- HgHfCl4 (C2/c): HSE theoretical band-gap energy 2.03 eV
- TlCaI3 (R-3): HSE theoretical band-gap energy 4.13 eV
- Al5AsO9 (Cmc2_1): r2SCAN+rVV10 theoretical band-gap energy 4.94 eV
- LiPtTe (F-43m): r²SCAN theoretical band-gap energy 0.00 eV